First-principles data

compound & space group & theory & compression modulus [GPa] \\
\hline
Pt$_{2}$B & No. 164 & r2SCAN+rVV10 & 237 \\